DFT results

single cobalt adatom at an A-type step, with its square microfacet, on Ru(0001) by r2SCAN+rVV10 (remark: this method missed its lab check on metal adatoms; the slab's magnetism may be an artefact) => ΔE_ads at the bottom of the step, from the free atom (negative for exothermic adsorption) -4.939 eV
amorphous silicon oxycarbide with 9% C and no H (modelled as Si42C10O64), reaction Si-C + HBr → Si-Br + H-C of one molecule with one Si-C bond, lowest found in a search over such bonds by rev-vdW-DF2 on r2SCAN+rVV10 geometries (remark: barely checked against measurements; the glass is a bond-switching model; probably about 0.2 eV too low, to judge by coupled cluster on molecules; the molecule may have easier ways to react) => barrier height ΔE‡ relative to the infinitely separated molecule and glass 1.18 eV
clean Ge(001)-(2×1) surface, reaction PH2C(CH3)3(g) → PH2* + C(CH3)3* (dissociative adsorption; the two halves go to the two atoms of one dimer) at whichever two nearby dimer atoms give the lowest path (bare Ge and bare Ge), lateral cell area of 2.56 nm² by RPBE//r2SCAN+rVV10 (remark: not checked against measurements) => E_ads of the unreacted molecule (negative = bound) -0.47 eV, E(product) − E(separated reactants) -0.78 eV
Cu substituting for Rh at the coincidence interface of RhAl(110) with O-terminated α-quartz SiO2(0001), one solute atom per 1.25 nm², matched at 10:6 surface cells, rotated by 0°, SiO2 strained by 0.9% and -1.1% by RPBE (remark: the same calculation in r2SCAN missed its lab check; an idealized interface, with no sites tried inside the SiO2; the partner has distorted; the conductor would break within itself first; the fracture surfaces are metastable; the bare oxygen-rich face may have a lower form) => solute-induced change in the work of separation per solute atom in the Rice-Wang model, solute on the RhAl side after fracture (negative = embrittling) 0.42 eV
reaction ScCp3* → Sc(cyclo[CCHCHCHCH])Cp2* + H* on Al/Sc-terminated Al3Sc(111) precovered with 2.5 (Cp) per nm², lateral cell area: 2.03 nm² by r2SCAN+rVV10//rev-vdW-DF2 (remark: the same calculation in rev-vdW-DF2 missed its lab check on clean surfaces' barriers; the surface itself rearranges; any barrier to entering the layer is left out; only an estimate, as no saddle converged) => energy of the activated complex relative to the reactant in the gas phase 0.01 eV
clean (001)-oriented C54 TiSi₂ surface, surface Ti atom (bonded to H and 8 Si, and to C of the adsorbate; level with the adsorbate-free surface's top heavy atom; one of 2 alike) beside intact adsorbed Ti(OiPr)4, adsorbate coverage of 0.64 per nm² by RPBE ΔSCF on r2SCAN+rVV10 geometries (remark: its lab check passed, but had no case like this; the thin slab distorts; the surface is metastable, as it has a lower form) => Ti 2p3/2 BE shift from the substrate signal 0.41 eV
interstitial O at the interfaces of SiO₂ on both polar surfaces of GaN, 0.8 Å into the amorphous SiO2 from interface 1, the Ga face, (0001), of GaN against SiO2, bonded to 2 Ga + 1 Si at charge +1, bonded to 1 Ga + 1 Si at charge -2 by r2SCAN meta-GGA (remark: one site in one model; shallow levels aren't counted; the defect moves or rebonds away from this site) => thermodynamically stable charge state for EF at the GaN valence band maximum 0.00 e, stable charge q at the GaN conduction-band edge Fermi level position -2 e
zincblende GaP, gallium-site zirconium, charge -1, spin 1, about Td symmetry, nucleus: Zr with 4 P at 2.51 to 2.52 Å, part of the defect and with the most spin by PBEsol on HSE06 geometries (remark: hardly checked against measurements for such a metal; a mean over unlike nuclei or directions; much of the isotropic part may be the PAW potential's error; the isotropic part is numerically unsure by about 3 MHz; the orbital term is left out, and may be large; the isotropic part lacks core polarization) => ⁹¹Zr Fermi contact term A_iso 30.9 MHz
4H-CSi (P6₃mc), titanium–magnesium complex (Ti_Si–Mg_Si), 4H polytype, charge 0, spin 1, on the quasi-cubic site of Si and the quasi-cubic site of Si, about C1 symmetry, nucleus: C with 3 Si at 1.84 to 1.87 Å and 1 Mg at 2.14 Å, 3.5 Å from the atom with the most spin by DD-PBE0 on HSE06 geometries (remark: the ground state is unsure) => A_iso(¹³C) 15.4 MHz, b(¹³C) (where A∥ = a + 2b) 19.9 MHz, site spin magnetisation (Voronoi-cell integration) 0.421 electrons
BH₃(a) → BH₂(a) + H(a) on the Ir(211) surface with a preadsorbed fluorine density of 14.6 atoms/nm², lateral cell area: 1.09 nm² by harmonic transition-state theory on rev-vdW-DF2 (remark: this method missed its lab check on clean surfaces' barriers; the layer has a lower arrangement that the search missed; the barrier may be far too high, as the path may not begin at the reactant's lowest pose; the saddle has no imaginary mode on a rigid slab; the layer rearranges into a higher form than its reference, and a lower one may exist; any barrier to entering the layer is left out; the saddle is mainly another motion than the bond's breaking) => decadic logarithm of the reactive sticking coefficient at 300 °C in the absence of blocking by the layer 0.0
ZB InP, phosphorus-site oxygen, in the q = -1 charge state by HSE06 (partly with r2SCAN force constants) + T-matrix (remark: not checked against measurements; the defect's scattering is probably a little low; a charged defect's resonance can depend on the cell's size; from a small supercell, whose images affect the defect strongly) => f_res,min from the phonon scattering phase shifts, sharp or broad resonance 1.7 THz
reaction Cu(cod)* → Cu(cyclo[CH2CH2CHCHCH2CHCHCH])* + H* on Al/Cu-terminated θ-CuAl2(101), cod: 1,5-cyclooctadiene by harmonic transition-state theory on rev-vdW-DF2 (remark: this method missed its lab check on barriers) => log₁₀ of the forward rate constant kf (s⁻¹) at 200 °C 4.1, log₁₀ of the forward rate constant kf (s⁻¹) at 300 °C 5.5, log₁₀ of the forward rate constant kf (s⁻¹) at 400 °C 6.5, log10 of the backward rate constant in site⁻¹ s⁻¹ at 300 °C and unit coverages 5.3
isolated Rh adatom on clean m-HfO₂(1̄11) by r2SCAN+rVV10 (remark: this method missed its lab check on metal adatoms; one such structure, met by chance) => adsorption energy from the isolated gas-phase atom, surface-incorporated or rearranged configuration -2.942 eV
a-InGaO (In:Ga = 1:5), O atom (neighbours Ga at 1.86 Å (which has 4 O), Ga at 1.86 Å (4 O), In at 2.13 Å (5 O)), pristine, quenched model 3, 1 eV broadening, energies calibrated against the measured ZnO peak by LAK with a full core hole on r2SCAN geometries (remark: such values missed their lab check; a learned potential made the glass) => leading-edge position of the O K-edge XAS at σ_abs = 0.25 Mb 532.48 eV, E_centroid (O K-edge XAS, 528–548 eV) 538.49 eV, O K-edge XANES peak energy (peak 1 of 2) 535.5 eV, absorption peak position E_peak at the O K edge (peak 2 of 2) 540.0 eV
interstitial O near the interface of amorphous HfO2 on amorphous Al2O3, 3.2 Å into the amorphous HfO2 from interface 2, bonded to 1 Al + 1 Hf + 1 O at charge +2, bonded to 1 Al + 2 Hf at charge -2 by HSE06 hybrid DFT (remark: one site in one model; includes a wider rearrangement of the stack; not converged with the cell's size; its depth differs with its charge; this method missed its lab check) => U_eff (q = +1) 0.64 eV
rocksalt MgO, sodium–boron complex (Na_Mg–B_Mg), charge +1, spin 1/2, about C1 symmetry, nucleus: B with 3 O at 1.38 to 1.41 Å and 3 Mg at 2.41 to 2.45 Å, part of the defect, 2.96 Å from the atom with the most spin by HSE06 hybrid DFT (remark: in a test radical the isotropic part was over 25% off the all-electron value) => principal ¹¹B hyperfine coupling constant of smallest magnitude -0.76 MHz, intermediate-magnitude principal value of A(¹¹B) -0.95 MHz, ¹¹B hyperfine tensor eigenvalue of largest magnitude 1.62 MHz, core contribution to A_iso(¹¹B) 0.07 MHz